Calculated properties

Formula, Case, Theory, Remark, "Free energy of activation ΔG_act (25 °C, max. rise from reactants or any prior minimum) [kJ mol⁻¹]"
attack of HF(aq) that breaks the Si–N bond of Si(NH2)2(OH)-NHSiH3 (a cluster representing silicon nitride), "3 extra explicit H2O, [etchant] = 1 M, associative alternative to the lowest pathway found", r2SCAN-D4/SMD//B3LYP-D4, this method missed its lab check; ωB97M-V's Si-N barriers are far below those from measured etch rates, 43.0